First-principles data

r2SCAN+rVV10 predicts that Br2Ge3Te2 (R-3m) has an enthalpy of formation of -0.22 eV per atom.